Relaxed structures from a DFT study of Ge on As's site at the As core of the Lomer edge dislocation in GaAs (F-43m)

They can include metastable forms and reference structures, such as a clean host or a free molecule. Learned potentials proposed many of the starting structures, and made any amorphous part.

The defect in the dipole's cell (As279Ga280Ge, charge +1), relaxed in r2SCAN:
560
Lattice="19.9079 -20.1493 -2.0116 19.9108 20.1493 1.9971 0 0 16.0337" pbc="T T T"
Ga 19.943 -17.999 -0.008
As 22.042 -16.565 -0.013
As 18.068 -16.505 -0.01
Ga 24.44 -12.287 -0.013
Ga 20.45 -12.249 -0.012
Ga 16.556 -12.139 -0.008
Ga 12.636 -11.978 -0.004
As 26.517 -10.888 -0.012
As 22.463 -10.813 -0.013
As 10.618 -10.668 -0.004
As 14.643 -10.673 -0.01
As 18.541 -10.749 -0.011
Ga 8.62 -6.671 0
Ga 12.605 -6.672 -0.008
Ga 16.515 -6.562 -0.01
Ga 20.387 -6.476 -0.011
Ga 24.394 -6.467 -0.011
Ga 28.476 -6.38 -0.013
Ga 32.579 -6.383 -0.013
As 10.615 -5.365 -0.004
As 6.712 -5.225 -0.001
As 14.515 -5.224 -0.007
As 18.371 -5.035 -0.009
As 22.332 -5.025 -0.01
As 26.367 -4.972 -0.009
As 34.692 -4.988 -0.018
As 30.526 -4.86 -0.012
Ga 9.391 -1.245 -0.005
Ga 11.826 -1.247 -0.001
Ga 5.54 -0.824 -0.002
Ga 15.68 -0.824 -0.005
Ga 1.524 -0.741 0
Ga 19.702 -0.741 -0.007
Ga 23.745 -0.695 -0.006
Ga 37.302 -0.694 -0.011
Ga 27.846 -0.614 -0.006
Ga 33.205 -0.616 -0.005
As 19.55 -19.4 1.994
Ga 18.294 -15.092 1.993
Ga 22.261 -15.142 1.992
As 20.333 -13.67 1.992
As 24.351 -13.741 1.991
As 16.476 -13.513 1.994
Ga 18.548 -9.358 1.994
Ga 22.47 -9.367 1.992
Ga 26.51 -9.395 1.993
Ga 10.615 -9.328 1.999
Ga 14.64 -9.329 1.994
As 8.604 -8.013 2.003
As 12.63 -8.013 1.996
As 16.591 -7.929 1.995
As 20.485 -7.897 1.994
As 24.475 -7.928 1.993
As 28.516 -7.877 1.993
Ga 10.607 -4.035 2
Ga 6.828 -3.864 2.004
Ga 14.391 -3.864 1.996
Ga 18.172 -3.625 1.995
Ga 22.147 -3.594 1.994
Ga 26.242 -3.511 1.994
Ga 34.821 -3.532 1.983
Ga 30.542 -3.36 1.989
As 8.781 -2.521 1.996
As 12.439 -2.521 2.006
As 5.105 -2.215 2.001
As 16.118 -2.214 2
As 20.058 -2.145 1.998
As 24.069 -2.113 1.997
As 36.977 -2.114 1.993
As 28.233 -2.011 2.003
As 32.83 -2.048 1.986
Ga 8.183 1.904 1.998
Ga 13.037 1.902 2.003
Ga 4.051 2.097 2
Ga 17.174 2.094 2
Ga 21.194 2.147 1.998
Ga 25.138 2.212 2
Ga 35.909 2.215 2.006
Ga 28.805 2.679 2.026
Ga 32.269 2.652 2.04
As 10.614 3.099 2
As 6.241 3.461 1.997
As 14.987 3.455 2.004
As 19.096 3.579 2.002
As 23.072 3.64 2
As 26.781 3.938 1.994
As 34.273 3.948 1.977
As 30.543 4.277 1.986
Ga 8.603 7.715 2
Ga 12.63 7.713 2.001
Ga 16.702 7.857 2.002
Ga 20.693 7.894 2.001
Ga 24.589 8.01 1.999
Ga 28.51 8.172 1.997
As 10.617 9.237 2.001
As 14.626 9.258 2.001
As 18.681 9.328 2.002
As 22.602 9.395 2
As 26.503 9.476 1.999
Ga 24.624 13.586 1.999
Ga 16.756 13.671 1.995
Ga 20.755 13.671 1.999
As 18.81 15.121 1.998
As 22.769 15.111 1.997
Ga 19.943 -17.999 3.997
As 22.042 -16.565 3.996
As 18.068 -16.505 3.996
Ga 24.44 -12.287 3.996
Ga 20.45 -12.249 3.996
Ga 16.556 -12.139 3.997
Ga 12.636 -11.978 3.999
As 26.517 -10.887 3.997
As 22.463 -10.813 3.996
As 10.618 -10.668 4.003
As 14.643 -10.673 3.999
As 18.541 -10.749 3.998
Ga 8.62 -6.671 4.007
Ga 12.605 -6.672 3.999
Ga 16.515 -6.562 3.998
Ga 20.387 -6.475 3.998
Ga 24.395 -6.466 3.997
Ga 28.479 -6.376 3.997
Ga 32.579 -6.38 3.997
As 10.615 -5.365 4.004
As 6.712 -5.225 4.007
As 14.515 -5.224 4.002
As 18.371 -5.035 4
As 22.332 -5.024 3.999
As 26.368 -4.971 3.998
As 34.689 -4.98 3.996
As 30.528 -4.855 3.997
Ga 9.391 -1.245 4.003
Ga 11.825 -1.247 4.007
Ga 5.542 -0.824 4.006
Ga 15.677 -0.824 4.003
Ga 1.53 -0.739 4.007
Ga 19.694 -0.741 4.001
Ga 23.725 -0.693 4
Ga 37.303 -0.68 3.993
Ga 27.823 -0.578 3.998
Ga 33.141 -0.623 3.995
As 7.742 0.52 4.001
As 13.481 0.517 4.009
As 3.67 0.694 4.004
As 17.555 0.692 4.005
As 21.583 0.749 4.002
As 25.606 0.819 4.001
As 35.409 0.815 3.993
As 29.313 1.331 3.997
Ge 31.791 1.335 3.997
Ga 10.615 4.63 4.005
Ga 6.406 4.906 4.003
Ga 14.822 4.902 4.007
Ga 18.878 5.003 4.006
Ga 22.85 5.054 4.004
Ga 26.682 5.307 3.999
Ga 34.375 5.298 3.994
Ga 30.531 5.563 3.997
As 8.583 6.208 4.004
As 12.648 6.206 4.005
As 16.789 6.402 4.007
As 20.81 6.472 4.006
As 24.667 6.635 4.002
As 28.524 6.838 3.998
As 32.537 6.839 3.995
Ga 10.619 10.745 4.004
Ga 14.636 10.751 4.005
Ga 18.675 10.775 4.005
Ga 22.595 10.788 4.004
Ga 26.502 10.821 4.002
As 16.671 12.214 4.004
As 20.657 12.247 4.003
As 24.551 12.218 4.003
As 12.629 12.269 4.005
Ga 22.963 16.523 4.002
Ga 18.992 16.556 4.002
As 21.079 18.003 4.001
As 19.542 -19.4 6.001
Ga 18.293 -15.093 5.999
Ga 22.261 -15.142 6
As 20.332 -13.671 6
As 24.351 -13.741 5.999
As 16.482 -13.505 6.007
Ga 18.548 -9.358 6.001
Ga 22.47 -9.367 6.001
Ga 26.51 -9.395 6.001
Ga 10.615 -9.327 6.006
Ga 14.64 -9.328 6.001
As 8.604 -8.012 6.011
As 12.63 -8.013 6.004
As 16.591 -7.929 6.003
As 20.485 -7.897 6.002
As 24.475 -7.928 6.001
As 28.516 -7.877 6.001
Ga 10.607 -4.035 6.008
Ga 6.828 -3.864 6.013
Ga 14.391 -3.864 6.004
Ga 18.172 -3.625 6.004
Ga 22.147 -3.594 6.004
Ga 26.242 -3.511 6.001
Ga 34.821 -3.531 6.008
Ga 30.542 -3.361 6.005
As 8.781 -2.521 6.005
As 12.439 -2.521 6.014
As 5.104 -2.215 6.009
As 16.118 -2.214 6.008
As 20.058 -2.145 6.005
As 24.069 -2.113 6.002
As 36.977 -2.114 5.995
As 28.233 -2.012 5.993
As 32.829 -2.048 6.005
Ga 8.183 1.904 6.007
Ga 13.037 1.902 6.011
Ga 4.051 2.097 6.009
Ga 17.174 2.094 6.009
Ga 21.194 2.148 6.007
Ga 25.138 2.211 6.002
Ga 35.909 2.215 5.979
Ga 28.804 2.679 5.968
Ga 32.27 2.653 5.952
As 10.614 3.099 6.009
As 6.241 3.461 6.006
As 14.986 3.455 6.013
As 19.096 3.579 6.011
As 23.072 3.641 6.008
As 26.78 3.938 6.004
As 34.273 3.949 6.011
As 30.543 4.277 6.007
Ga 8.604 7.715 6.008
Ga 12.63 7.714 6.009
Ga 16.701 7.858 6.011
Ga 20.693 7.894 6.01
Ga 24.589 8.01 6.006
Ga 28.51 8.172 6
As 10.617 9.238 6.009
As 14.626 9.259 6.009
As 18.681 9.329 6.01
As 22.602 9.395 6.008
As 26.503 9.476 6.006
Ga 24.624 13.586 6.007
Ga 16.753 13.676 6.008
Ga 20.754 13.671 6.008
As 18.81 15.122 6.006
As 22.769 15.111 6.006
Ga 19.94 -18.002 8.005
As 22.039 -16.566 8.004
As 18.066 -16.507 8.004
Ga 24.44 -12.287 8.004
Ga 20.45 -12.25 8.005
Ga 16.558 -12.133 8.009
Ga 12.636 -11.972 8.009
As 26.516 -10.888 8.005
As 22.462 -10.813 8.005
As 10.617 -10.664 8.013
As 14.643 -10.67 8.008
As 18.543 -10.746 8.008
Ga 8.619 -6.671 8.016
Ga 12.605 -6.672 8.007
Ga 16.515 -6.561 8.007
Ga 20.387 -6.475 8.006
Ga 24.394 -6.467 8.006
Ga 28.476 -6.38 8.007
Ga 32.579 -6.383 8.007
As 10.615 -5.365 8.013
As 6.712 -5.224 8.015
As 14.515 -5.224 8.01
As 18.371 -5.035 8.008
As 22.332 -5.024 8.007
As 26.367 -4.972 8.005
As 34.692 -4.988 8.011
As 30.526 -4.86 8.006
Ga 9.391 -1.245 8.011
Ga 11.826 -1.247 8.016
Ga 5.54 -0.825 8.014
Ga 15.68 -0.824 8.011
Ga 1.524 -0.741 8.014
Ga 19.702 -0.741 8.009
Ga 23.745 -0.694 8.006
Ga 37.302 -0.693 7.998
Ga 27.847 -0.615 8.002
Ga 33.204 -0.617 7.996
As 7.74 0.52 8.009
As 13.483 0.517 8.017
As 3.666 0.694 8.012
As 17.56 0.691 8.013
As 21.595 0.748 8.01
As 25.636 0.823 8.006
As 35.414 0.826 7.992
As 29.291 1.359 7.997
As 31.778 1.369 8.007
Ga 10.615 4.63 8.013
Ga 6.406 4.906 8.011
Ga 14.823 4.902 8.015
Ga 18.878 5.003 8.014
Ga 22.85 5.054 8.011
Ga 26.682 5.309 8.003
Ga 34.381 5.316 8.002
Ga 30.525 5.581 7.995
As 8.583 6.207 8.012
As 12.649 6.206 8.014
As 16.789 6.402 8.016
As 20.811 6.472 8.015
As 24.666 6.636 8.011
As 28.517 6.848 8.009
As 32.536 6.846 8.004
Ga 10.619 10.745 8.013
Ga 14.636 10.751 8.014
Ga 18.675 10.775 8.014
Ga 22.595 10.788 8.012
Ga 26.502 10.821 8.009
As 16.671 12.214 8.013
As 20.657 12.247 8.012
As 24.551 12.218 8.011
As 12.629 12.269 8.013
Ga 22.963 16.524 8.01
Ga 18.992 16.556 8.01
As 21.079 18.003 8.007
As 19.541 -19.401 10.011
Ga 18.291 -15.095 10.01
Ga 22.259 -15.144 10.009
As 20.33 -13.672 10.008
As 24.349 -13.743 10.007
As 16.479 -13.509 10.011
Ga 18.55 -9.355 10.011
Ga 22.47 -9.368 10.009
Ga 26.509 -9.397 10.01
Ga 10.615 -9.324 10.016
Ga 14.64 -9.326 10.011
As 8.603 -8.011 10.02
As 12.63 -8.011 10.013
As 16.591 -7.928 10.012
As 20.487 -7.895 10.011
As 24.475 -7.929 10.01
As 28.515 -7.88 10.01
Ga 10.607 -4.035 10.017
Ga 6.828 -3.864 10.021
Ga 14.391 -3.864 10.013
Ga 18.173 -3.624 10.012
Ga 22.148 -3.593 10.011
Ga 26.238 -3.517 10.009
Ga 34.819 -3.522 10.008
Ga 30.534 -3.364 10.01
As 8.781 -2.521 10.013
As 12.439 -2.521 10.023
As 5.104 -2.216 10.018
As 16.119 -2.214 10.016
As 20.06 -2.145 10.014
As 24.072 -2.113 10.011
As 36.978 -2.114 10.005
As 28.236 -2.02 10.01
As 32.822 -2.022 10.007
Ga 8.181 1.903 10.015
Ga 13.038 1.902 10.02
Ga 4.048 2.096 10.017
Ga 17.177 2.093 10.017
Ga 21.198 2.145 10.014
Ga 25.141 2.207 10.01
Ga 35.912 2.207 9.998
Ga 28.799 2.687 10.002
Ga 32.259 2.683 10.01
As 10.614 3.099 10.017
As 6.239 3.46 10.014
As 14.988 3.454 10.021
As 19.099 3.578 10.019
As 23.076 3.639 10.016
As 26.775 3.942 10.011
As 34.28 3.944 10.007
As 30.529 4.29 10.007
Ga 8.603 7.714 10.017
Ga 12.63 7.713 10.018
Ga 16.702 7.857 10.019
Ga 20.693 7.894 10.018
Ga 24.589 8.011 10.014
Ga 28.507 8.179 10.011
As 10.617 9.237 10.017
As 14.626 9.258 10.018
As 18.681 9.328 10.019
As 22.602 9.395 10.017
As 26.5 9.48 10.015
Ga 24.624 13.586 10.015
Ga 16.756 13.671 10.021
Ga 20.755 13.671 10.016
As 18.81 15.122 10.014
As 22.769 15.112 10.014
Ga 19.94 -18.002 12.017
As 22.039 -16.566 12.013
As 18.066 -16.507 12.016
Ga 20.45 -12.25 12.013
Ga 24.439 -12.288 12.012
Ga 16.558 -12.133 12.014
Ga 12.635 -11.972 12.02
As 26.516 -10.889 12.013
As 22.462 -10.813 12.012
As 10.617 -10.664 12.02
As 14.643 -10.67 12.015
As 18.543 -10.747 12.013
Ga 8.62 -6.67 12.025
Ga 12.605 -6.671 12.017
Ga 16.515 -6.561 12.016
Ga 20.388 -6.474 12.015
Ga 24.394 -6.468 12.014
Ga 28.476 -6.381 12.014
Ga 32.58 -6.383 12.014
As 10.615 -5.365 12.022
As 6.712 -5.224 12.024
As 14.515 -5.223 12.019
As 18.371 -5.034 12.017
As 22.333 -5.023 12.016
As 26.368 -4.973 12.014
As 34.687 -4.978 12.013
As 30.528 -4.859 12.014
Ga 9.391 -1.245 12.019
Ga 11.826 -1.247 12.024
Ga 5.539 -0.825 12.022
Ga 15.681 -0.824 12.02
Ga 1.524 -0.742 12.023
Ga 19.703 -0.742 12.018
Ga 23.745 -0.696 12.017
Ga 37.306 -0.697 12.01
Ga 27.838 -0.617 12.015
Ga 33.22 -0.62 12.012
As 7.74 0.52 12.018
As 13.483 0.517 12.026
As 3.665 0.693 12.021
As 17.561 0.691 12.022
As 21.597 0.747 12.019
As 25.635 0.823 12.018
As 35.418 0.825 12.009
As 29.285 1.357 12.014
As 31.77 1.354 12.013
Ga 10.615 4.629 12.021
Ga 6.405 4.905 12.019
Ga 14.823 4.901 12.024
Ga 18.88 5.001 12.022
Ga 22.852 5.052 12.02
Ga 26.683 5.31 12.016
Ga 34.376 5.311 12.011
Ga 30.528 5.582 12.013
As 8.582 6.207 12.021
As 12.649 6.205 12.022
As 16.79 6.4 12.024
As 20.813 6.47 12.022
As 24.667 6.636 12.019
As 28.519 6.848 12.015
As 32.537 6.847 12.011
Ga 10.618 10.742 12.022
Ga 14.636 10.749 12.022
Ga 18.677 10.773 12.024
Ga 22.595 10.788 12.021
Ga 26.501 10.824 12.019
As 16.672 12.211 12.024
As 20.657 12.247 12.02
As 24.549 12.22 12.02
As 12.629 12.267 12.022
Ga 22.962 16.523 12.018
Ga 18.994 16.554 12.018
As 21.078 18.003 12.016
As 19.541 -19.4 14.022
Ga 18.293 -15.093 14.021
Ga 22.261 -15.143 14.017
As 20.332 -13.671 14.017
As 24.35 -13.742 14.016
As 16.482 -13.505 14.016
Ga 18.548 -9.358 14.019
Ga 22.469 -9.368 14.017
Ga 26.509 -9.397 14.017
Ga 10.615 -9.326 14.026
Ga 14.64 -9.329 14.02
As 8.604 -8.012 14.029
As 12.63 -8.013 14.022
As 16.591 -7.929 14.02
As 20.485 -7.897 14.019
As 24.474 -7.929 14.018
As 28.515 -7.88 14.018
Ga 10.607 -4.034 14.025
Ga 6.828 -3.863 14.03
Ga 14.392 -3.864 14.022
Ga 18.173 -3.624 14.021
Ga 22.148 -3.593 14.02
Ga 26.239 -3.517 14.02
Ga 34.818 -3.523 14.017
Ga 30.534 -3.364 14.018
As 8.781 -2.52 14.022
As 12.44 -2.521 14.031
As 5.104 -2.215 14.026
As 16.119 -2.214 14.025
As 20.06 -2.145 14.023
As 24.072 -2.113 14.022
As 36.978 -2.114 14.016
As 28.236 -2.019 14.02
As 32.823 -2.021 14.018
Ga 8.181 1.903 14.023
Ga 13.038 1.902 14.028
Ga 4.048 2.096 14.026
Ga 17.177 2.093 14.025
Ga 21.198 2.145 14.024
Ga 25.141 2.207 14.025
Ga 35.912 2.207 14.021
Ga 28.799 2.687 14.026
Ga 32.258 2.684 14.017
As 10.614 3.098 14.026
As 6.239 3.46 14.023
As 14.988 3.454 14.029
As 19.099 3.578 14.027
As 23.076 3.639 14.025
As 26.776 3.941 14.021
As 34.279 3.944 14.015
As 30.529 4.29 14.019
Ga 8.603 7.714 14.025
Ga 12.63 7.712 14.026
Ga 16.702 7.856 14.027
Ga 20.695 7.892 14.026
Ga 24.589 8.011 14.024
Ga 28.508 8.179 14.02
As 10.617 9.236 14.025
As 14.626 9.256 14.026
As 18.683 9.325 14.027
As 22.602 9.395 14.025
As 26.501 9.48 14.022
Ga 24.623 13.587 14.025
Ga 16.753 13.676 14.025
Ga 20.754 13.671 14.024
As 18.81 15.122 14.023
As 22.768 15.112 14.023
As 7.74 0.52 16.027
As 13.483 0.517 16.034
As 3.666 0.694 16.03
As 17.56 0.691 16.03
As 21.596 0.748 16.028
As 25.636 0.823 16.029
As 35.415 0.826 16.027
As 29.292 1.359 16.031
As 31.778 1.369 16.019
Ga 10.615 4.629 16.03
Ga 6.406 4.905 16.028
Ga 14.823 4.901 16.032
Ga 18.878 5.002 16.031
Ga 22.85 5.053 16.03
Ga 26.682 5.309 16.029
Ga 34.381 5.316 16.021
Ga 30.525 5.58 16.032
As 8.583 6.207 16.029
As 12.649 6.205 16.031
As 16.789 6.401 16.032
As 20.811 6.471 16.031
As 24.666 6.636 16.027
As 28.518 6.848 16.022
As 32.536 6.846 16.018
Ga 10.618 10.742 16.029
Ga 14.636 10.749 16.029
Ga 18.677 10.773 16.029
Ga 22.595 10.787 16.029
Ga 26.502 10.821 16.028
As 16.673 12.21 16.027
As 20.657 12.247 16.028
As 24.551 12.218 16.028
As 12.629 12.267 16.029
Ga 22.962 16.524 16.027
Ga 18.994 16.554 16.028
As 21.078 18.003 16.026
